- CaAlLaAg (space group P4mm), at the lattice parameters of CaMgLaAg: DFT (r2SCAN) calculated bandgap energy 0.0 eV
- ordered YMn₂Sn₀.₅Si₁.₅ (space group Amm2): DFT (r2SCAN) density ρ 5.848 g/cm³, mean NN distance 2.536 Å, cell parameter a 5.625 Å, b 5.590 Å, c 10.85 Å, mean bond length at the Si site for 5-fold coordination 2.428 Å
- Hf₂ZrCN₂ (space group P3m1): r2SCAN+SOC formation energy per atom -1.7 eV/atom
- ZrFeNiSi₂ (space group I4̄m2): MACE-MPA-0 (machine-learned potential) formation energy per atom -0.7 eV/atom
- MnPd₅ (space group P6̄2m), shear strain of +4.5% between the [11̄00] and [112̄0] directions: PET-OMat-S (machine-learned potential) (remark: not the ground state) wavenumber of the lowest-lying optical phonon at the Brillouin zone centre (negative if imaginary) 86.44 1/cm
- MnRh2Al3 (space group P4/mmm), -0.75% biaxial strain in the (001) plane: hybrid DFT (HSE06) magnetic moment per atom 0.5 μ_B/atom
- LaRh₂PtB (space group P4/mmm): DFT (PBEsol) N(E) within ~0.2 eV of EF 0.175 states/eV per atom, VRH shear modulus G 57.67 GPa, Hill-averaged Young's modulus 156.9 GPa, elastic stiffness constant C11 286.6 GPa, elastic stiffness constant C12 146.8 GPa, elastic stiffness constant C13 119.4 GPa
- ordered K₃AuSe₁.₅S₀.₅ (space group R3): PET-OMAD-S (machine-learned potential) VRH shear modulus G 7.30 GPa, Hill-averaged Young's modulus 19.36 GPa, ω_max(Γ) of the simulation cell 331.3 1/cm, E_mix (ref. K₃AuSe₂ and K₃AuS₂, both R3̄c) 1.164 meV per atom, Poisson's ratio (Hill) 0.326, longitudinal acoustic velocity (polycrystalline average) 2.749 km/s
- RuIr₅ (space group Cmmm), ε_biax = +3% in the (001) plane: SevenNet-l3i5 (machine-learned potential) volume 15 Å3/atom
- Rb2TlPO4 (space group I-42m): HLE16 mean clamped-ion dielectric constant 2.466, orientationally averaged refractive index in the long-wavelength limit 1.571, optical birefringence (extraordinary minus ordinary) 0.101
- Ta2Al3 (space group P4/m): rSCAN formation energy per atom -0.3 eV/atom; vs measured: Ta2Al3 (phase not stated): formation enthalpy = -94.6 kJ/mol (298 K, Knudsen effusion mass spectrometry)
- CaRh₃Sn₂ (space group P6mm): DFT (r2SCAN) (remark: doubtful) N(E) within ~0.2 eV of EF 0.443 states/eV per atom
- fcc Ag, +2% strain along the [110] axis, no transverse cell relaxation: DFT (r2SCAN) mean NN distance 2.902 Å, min. Ag–1NN distance 2.902 Å, maximum first-shell Ag–neighbour separation r_max 2.960 Å
- VMoC (space group P31m): HSE12 N(E) within ~0.2 eV of EF 0.377 states/eV per atom
- SrZnGa (space group P6₃/mmc): hybrid DFT (HSE06) (remark: doubtful: it relaxed to a cell whose proportions differ from the given one's by over 8%) elastic stiffness constant C33 39.69 GPa, elastic stiffness constant C44 30.32 GPa, Poisson's ratio (Hill) 0.198, longitudinal acoustic velocity (polycrystalline average) 3.958 km/s, aggregate shear-wave velocity VS 2.428 km/s, Debye characteristic temperature from elastic data 272.6 K
- ordered Cs₀.₅Rb₂.₅CO₃F (space group Pm): HISS+SOC calculated smallest direct gap 5.924 eV
- Sc₂S (space group P3̄m1), +3.6% [11̄00] uniaxial strain: DFT (PBEsol) (remark: without LO-TO splitting) maximum zone-center phonon frequency (no LO-TO splitting) 347 1/cm
- RbLiNa2SeS (space group Imm2): r2SCAN+SOC volume 27 Å3/atom
- ordered AlAs₀.₅Sb₀.₅ (space group P3m1), ε_biax = -1.2% in the (101̄0) plane: DFT (PBEsol) c 6.806 Å, density ρ 4.064 g/cm³, mean NN distance 2.504 Å, min. Sb–1NN distance 2.600 Å, maximum first-shell Sb–neighbour separation r_max 2.647 Å, (101̄0) out-of-plane strain 0.837 %
- MoBr₃ (space group C2/m), at the lattice parameters of MoCl₃: PBEsol+DMFT maximum PM-phase persistent d-shell moment 1.719 Bohr magnetons, maximum equal-time d-shell moment 2.256 Bohr magnetons
- ordered CsMgAs₀.₅Sb₀.₅ (space group P4mm): DD-r2SCANH calculated bandgap energy 1.9 eV
- ordered In₀.₅Ga₀.₅P₀.₅As₀.₅ (space group P3m1): DFT (PBEsol) formation energy per atom -0.2 eV/atom
- La₂AgC (space group R3̄m): DFT (PBEsol) elastic stiffness constant C13 41.58 GPa, elastic stiffness constant C33 103.2 GPa, elastic stiffness constant C44 25.00 GPa, direction-averaged ωp 3.171 eV, Drude plasma frequency for light polarized in the basal plane 3.719 eV, unscreened plasma frequency along c 1.579 eV
- FeAlGe (space group P4/nmm), shear strain of +6.75% between the [110] and [001] directions: DFT (LDA) (remark: without LO-TO splitting) maximum zone-center phonon frequency (no LO-TO splitting) 361 1/cm